Formula  Symmetry  Case  Functional  Remark  Result
tetragonal Sn4Cu3AuSr2  P-4m2  neutral vacant Sn site (site 1 of 3), 30-atom supercell, referenced to the pure elements  HSE06  doubtful: it includes the strain energy of another functional's geometry  ΔEf 1.09 eV
monoclinic TaTiO4  P2_1/c  (001)-oriented surface, thickness t = 10.1 Å  r²SCAN  -  E_vac − E_VBM 4.40 eV